Calculated properties

We ran r2SCAN+D3(BJ) on a neutral gallium vacancy (next to 4 P) in Al₂Ga₂NP₃ (P1) (32-atom cell, chemical potentials of the pure elements) and found that its defect formation energy is 4.25 eV.

We ran PET-MAD-S 1.6 (machine-learned potential) on Ta4NbW5 (P4/mmm) and found that its formation energy per atom is -0.07 eV per atom.

We ran r2SCAN on a selenium atom occupying an oxygen lattice site in LaBaO (P4/nmm) (site fraction 1/8) (remark: doubtful: the cells may differ in a second way, such as a distortion that only some of them made, so their differences needn't come from the stated change) and found that its average distance from the dopant site to its 4 nearest neighbors is 3.229 angstrom.

We ran HSE06 on the (101̄1) face of TaTi₂ (P6/mmm) (6.8 Å thick film) (remark: doubtful: the cells may differ in a second way, such as a distortion that only some of them made, so their differences needn't come from the stated change) and found that its N(E) within ~0.2 eV of EF is 1.437 states/eV per atom.

When chromium dibromide (P4₂/mnm) is calculated with SevenNet-0 (machine-learned potential), the formation energy per atom is -0.80 eV per atom. As measured, CrBr2 (monoclinic, C2/m) has a formation enthalpy of -302.1 kJ/mol (298 K).

We ran HSE06 on a scandium atom occupying a tantalum lattice site in ZnFe₄Ta (F4̄3m) (site fraction 1/4) (remark: doubtful) and found that its substitution energy is -0.56 eV.

When a neutral phosphorus-on-antimony antisite defect in ordered InP₀.₆Sb₀.₄ (C2) (supercell size: 40 atoms) is calculated with rev-vdW-DF2, the calculated E_LUMO − E_HOMO is 0.063 eV.

We ran rMS-RPBEl on the (100) face of MoNbO₄ (I4̄m2) (6.0 Å thick film) and found that its N(E) within ~0.2 eV of EF is 0.467 states/eV per atom.